Computed values

[PBE+D3(BJ)] monoclinic Pt3HfS3Se5 (#6), nanosheet, 1-layer-thick film: conduction-band effective mass = 0.52 m0
[PBEsol+D3(BJ)] monoclinic ordered Al0.6In0.4As0.6Sb0.4 (#8): conduction-band effective mass = 0.07 m0
[r2SCAN+D3(BJ)] rhombohedral B4N3P (#166): conduction-band effective mass = 0.70 m0
[DFT (PBEsol)] monoclinic CdMg5Se4S2 (#8): conduction-band effective mass = 0.20 m0
[PBEsol+D3(BJ)] rhombohedral ordered Cd0.8Hg0.2S (#160): conduction-band effective mass = 0.08 m0
[DFT (PBEsol)] hexagonal VInC2 (#186): conduction-band effective mass = 0.78 m0
[r2SCAN+D3(BJ)] monoclinic ordered Al0.625In0.125Ga0.25Te0.375Se0.625 (#6) (remark: doubtful): conduction-band effective mass = 0.45 m0
[r2SCAN meta-GGA] tetragonal Zn2SO (#123) (remark: doubtful: the gap is so narrow that the bands may be inverted): conduction-band effective mass = 0.26 m0
[GLLB-SC] BiSbSeTe2 (R3m) (remark: doubtful: the gap is so narrow that the bands may be inverted): conduction-band effective mass = 0.18 m0
[r2SCAN+D3(BJ)-ATM] Ag8S3O (F-43m): conduction-band effective mass = 0.39 m0
[DFT-LDA] orthorhombic Hf2ZrSr3O9 (#65): conduction-band effective mass = 0.46 m0
[DFT (PBE)] orthorhombic ordered CsAuI1.5Br1.5 (#42): conduction-band effective mass = 0.22 m0
[DFT (PBEsol)] MgZn4CdO6 (C2): conduction-band effective mass = 0.14 m0
[GLLB-SC] CaCdZn2Br8 (P-1): conduction-band effective mass = 0.35 m0
[DFT (PBEsol)] orthorhombic MgSiAsP (#24): conduction-band effective mass = 0.34 m0
[r2SCAN meta-GGA] monoclinic ordered Sn0.125Ge0.125Si0.75O2 (#5): conduction-band effective mass = 0.82 m0